Computed values

r2SCAN+rVV10 predicts that Ba2MnGaSe5 in Cmc21 has a log moment slope with log volume of 0.07 and a hydrostatic bulk modulus of 38.0 GPa.

DFT-r2SCAN predicts that Sc2BiO2 in I4/mmm has a mean Bader charge (Bi) of -1.15 e, a mean Bader charge (Sc) of 1.95 e and a mean Bader charge (O) of -1.37 e.

DFT-r2SCAN gives ZnAuPdNi in F-43m a nearest neighbours (Ni–Au) of 2.63 Å, a nearest neighbours (Ni–Pd) of 2.63 Å and a nearest neighbours (Pd–Zn) of 2.63 Å.

DFT-r2SCAN predicts that lanthanum fluoride molybdate in C2/m has a bulk modulus of 63 GPa.

DFT-r2SCAN gives KThReN4 in P21/m a distance to the next valence band of 0.02 eV.

r2SCAN+rVV10 gives ScSrAs in I4/mmm a quadrupole coupling size (Sc) of 19.3 MHz, a highest NQR line (Sc) of 3.85 MHz, a field gradient Vzz (As) of -0.15 ×10²¹ V/m², a field gradient's asymmetry (As) of 0.00, a quadrupole coupling size (As) of 1.10 MHz and a highest NQR line (As) of 0.551 MHz.

r2SCAN+U gives NiMgPbO4 in Imma a volume of 12.2 Å³ per atom.

DFT-r2SCAN predicts that Co3CaSi7 in R-3c has a shear modulus of 101 GPa, a Young's modulus of 248 GPa, a Poisson ratio of 0.23, a density of 4.73 g/cm³, a hydrostatic bulk modulus of 153 GPa and a universal anisotropy index of 0.18.